First-principles data

Within DFT (LDA), wurtzite AlN with Sc on 41.7% of the cation sites, with the dopants filling adjacent basal planes in turn (stress-free, Al28Sc20N48 cell, uniform polarization reversal through the layered hexagonal structure) (remark: the same calculation in r2SCAN+rVV10 missed its lab check; real films switch at far lower fields) is found to have an intrinsic coercive field from the path's steepest slope (forward) of 8.3 MV/cm and an intrinsic coercive field from the path's steepest slope (backward) of 9.6 MV/cm.
Within ωB97M-V//ωB97X-D3(BJ), the gas-phase reaction SiH(CH3)3 + HI → SiHI(CH3)2 + CH4 is found to have a reaction enthalpy at 298 K of -91.0 kJ/mol, a Gibbs energy of reaction at 100 °C and 1 bar of -92.2 kJ/mol, a Gibbs energy of reaction at 200 °C and 1 bar of -92.3 kJ/mol, a Gibbs energy of reaction at 300 °C and 1 bar of -92.2 kJ/mol and a Gibbs energy of reaction at 400 °C and 1 bar of -91.9 kJ/mol.